the first reaction intermediate formed when H3PO4 breaks the Ga-P bond of Ga(OH)2(H2O)-PH2 (a model cluster for GaP) in water (no further explicit waters, etchant at 1 mol/L, a path on which the metal first binds the new group; at this point: with the bond whole and a new group other than water on the metal) was studied in ωB97M-V/SMD//B3LYP-D4, where its Wiberg bond order (WBO) of the gallium–phosphorus bond to the leaving group equals 1, its central Ga atomic charge (IAO) equals 1.12 e and its IAO-derived partial atomic charge on the P being displaced equals -0.17 e.